step HCOOH* + O* → HCOO* + OH* on Mo(110) with a preadsorbed O coverage of 6.2 nm⁻², 1.12 nm² cell | RPBE//rev-vdW-DF2 (remark: not checked against measurements) | ΔE$_r$ (each adsorbed species calculated separately) -0.42 eV